First-principles data

r²SCAN run on Zn-Al compound ZnAl [P4/nmm] finished: heat of formation = 0.02 eV atom⁻¹
r²SCAN+rVV10 run on B4O7Sr [Pmn21] finished: heat of formation = -2.88 eV atom⁻¹ [measured: formation enthalpy -3332.6 kJ/mol (orthorhombic, 298 K)]
r²SCAN+rVV10 run on cobalt hafnium telluride CoHf2Te2 [P63/mmc] finished: heat of formation = -0.32 eV atom⁻¹
r²SCAN run on cobalt phosphide CoP2 [Pnnm] finished: heat of formation = -0.48 eV atom⁻¹